Simulation summary

Calculations on a single Zr adatom at a B step (with a triangular microfacet) of Hf(0001) with transition-state theory on RPBE with PBEsol's prefactor (remark: the same calculation in r2SCAN+rVV10 missed its lab check on barriers; only a scale, as the barrier is under 3 kT) yield a terrace hopping rate per path at 25 °C of 2.3e+11 s⁻¹, a terrace hopping rate per path at 100 °C of 3.3e+11 s⁻¹, a terrace hopping rate per path at 250 °C of 5.1e+11 s⁻¹ and a terrace hopping rate per path at 400 °C of 6.4e+11 s⁻¹.

Calculations on an adsorbed Cu monomer at a type-B step (triangular microfacet) on Ag(111) with transition-state theory on RPBE with r²SCAN+rVV10's prefactor (remark: the same calculation in r2SCAN+rVV10 missed its lab check on barriers; only a scale, as the barrier is under 3 kT) yield a terrace hopping rate per path at 25 °C of 1.3e+11 s⁻¹, a terrace hopping rate per path at 100 °C of 2.3e+11 s⁻¹, a terrace hopping rate per path at 250 °C of 4.3e+11 s⁻¹ and a terrace hopping rate per path at 400 °C of 6.1e+11 s⁻¹.